Calculated properties

Formula; Symmetry; System; Functional; Remark; Result
BeTe; F-43m; slip by 1/2[1-10] on (110); PBEsol on r2SCAN geometries; "not checked against measurements; the true top may lie between two points"; unstable stacking fault energy γ_usf with in-plane relaxation also allowed 1017 mJ/m²
AuSn; P63/mmc; slip by 1/3[2-1-10] on (01-12), between atomic planes 1.50 Å apart; r²SCAN; not checked against measurements; "unstable stacking fault energy γ_usf with relaxation only normal to the slip plane 559 mJ/m²; u_max/u_slip on the γ-line, with relaxation only perpendicular to the slip plane 0.5; maximum restoring stress, relaxation along the plane normal only 4.49 GPa"
Pt; Fm-3m; slip by 1/6[11-2] on (111); RPBE on r2SCAN geometries; not checked against measurements; "unstable stacking fault energy γ_usf with relaxation only normal to the slip plane 285 mJ/m²; generalised stacking fault energy at complete slip, with relaxation restricted to the normal direction 280 mJ/m²"
hafnium nitride (HfN); Fm-3m; γ-line for a rigid shift of 1/2[1-10] on the (111) plane; LDA on r2SCAN geometries; not checked against measurements; unstable stacking fault energy γ_usf with in-plane relaxation also allowed 1657 mJ/m²
Ti; P63/mmc; γ-line for a rigid shift of 1/3[-12-10] on the (10-10) plane, under 3% compressive strain along the plane's normal, counting the work against that constant stress; r²SCAN; "not checked against measurements; this method probably overstates the magnetism"; "unstable stacking fault energy γ_usf with in-plane relaxation also allowed 378 mJ/m²; u_max/u_slip on the γ-line, relaxed both normal to the plane and sideways 0.62"
Hf; P63/mmc; γ-line for a rigid shift of 1/3[-12-10] on the (10-10) plane, under 3% tensile strain along the plane's normal, counting the work against that constant stress; r²SCAN; not checked against measurements; "unstable stacking fault energy γ_usf with relaxation only normal to the slip plane 297 mJ/m²; u_max/u_slip on the γ-line, with relaxation only perpendicular to the slip plane 0.36; maximum restoring stress, relaxation along the plane normal only 3.89 GPa"
gallium oxide (Ga2O3); R-3c; γ-line for a rigid shift of 1/3[20-2-1] on the (01-12) plane, between atomic planes 1.43 Å apart; LDA on r2SCAN geometries; not checked against measurements; unstable stacking fault energy γ_usf with relaxation only normal to the slip plane 3556 mJ/m²
BN; F-43m; γ-line for a rigid shift of 1/6[11-2] on the (111) plane, in the glide set, with 10×10²⁰ free electrons per cm³; r²SCAN; not checked against measurements; "unstable stacking fault energy γ_usf with relaxation only normal to the slip plane 3458 mJ/m²; u_max/u_slip on the γ-line, with relaxation only perpendicular to the slip plane 0.5; maximum restoring stress, relaxation along the plane normal only 77.02 GPa; generalised stacking fault energy at complete slip, with relaxation restricted to the normal direction 268 mJ/m²"
gallium antimonide (GaSb); F-43m; γ-line for a rigid shift of 1/6[11-2] on the (111) plane, in the glide set, with 10×10²⁰ free holes per cm³; r²SCAN; not checked against measurements; "unstable stacking fault energy γ_usf with relaxation only normal to the slip plane 882 mJ/m²; u_max/u_slip on the γ-line, with relaxation only perpendicular to the slip plane 0.5; maximum restoring stress, relaxation along the plane normal only 11.60 GPa; generalised stacking fault energy at complete slip, with relaxation restricted to the normal direction 43.4 mJ/m²"
gallium arsenide (GaAs); F-43m; γ-line for a rigid shift of 1/2[1-10] on the (111) plane, in the shuffle set; PBEsol on r2SCAN geometries; not checked against measurements; unstable stacking fault energy γ_usf with in-plane relaxation also allowed 1052 mJ/m²
InN; P63mc; slip by 1/3[2-1-10] on (0001), in the shuffle set; LDA on r2SCAN geometries; not checked against measurements; unstable stacking fault energy γ_usf with relaxation only normal to the slip plane 1480 mJ/m²
scandium nitride (ScN); Fm-3m; γ-line for a rigid shift of 1/2[110] on the (001) plane, between atomic planes 2.25 Å apart; r²SCAN; not checked against measurements; "unstable stacking fault energy γ_usf with relaxation only normal to the slip plane 2522 mJ/m²; u_max/u_slip on the γ-line, with relaxation only perpendicular to the slip plane 0.5; maximum restoring stress, relaxation along the plane normal only 28.68 GPa"